Calculated properties

At the DFT-r2SCAN level, Sc6GeAs2S3 (C2/m) shows a formation energy of -1.77 eV atom⁻¹.
According to DFT-r2SCAN, Ag2Cr2O7 (C2/m, no. 12) has a formation energy of -1.39 eV atom⁻¹. When Ag2Cr2O7 (P-1) is measured, the formation enthalpy is -1.148 eV/atom (298 K).